Calculated properties

| crystal | symmetry | case | theory | remark | average DOS within approximately ±0.2 eV of the Fermi level [states/eV per atom] |
|---|---|---|---|---|---|
| CaZn2Bi2 | P-3m1, no. 164 | - | PBEsol+D3(BJ) | - | 0.067 |
| Ca2Pd2Bi (100) | P4/mbm, no. 127 | 11.6 Å film | LDA (VWN) | doubtful | 0.432 |
| YCu4 (001) | I4/mmm, no. 139 | 8.9 Å film | r²SCAN | - | 0.547 |
| Hf3SnSe6Te2 | Cm, no. 8 | freestanding sheet, 2 layers | rev-vdW-DF2 | - | 0.185 |
| Sc2C (discandium carbide) | P-3m1, no. 164 | (11-20) slab, 9.9 Å film | SOGGA | - | 0.847 |
| RuPt4Pd3 (100) | I4/mmm, no. 139 | 5.8 Å film | r²SCAN | - | 1.702 |
| Sr2Pd4As3 | I-4m2, no. 119 | - | LDA | doubtful | 0.531 |
| Zr4AuGe (101) | P4/mcc, no. 124 | 4.2 Å film | HSEsol | - | 0.682 |